Calculated properties

Formula  Space group  System  Theory  DOS within ~0.2 eV of EF [states/eV per atom]
Ni₃S₂  -  film with its surfaces parallel to the (10-11) planes, about 12 Å thick, with Al for the outermost Ni  r2SCAN+rVV10  0.510
Co₂Al₃  C2/m  (100) slab, 3.7 Å film  GGA-PBEsol  0.630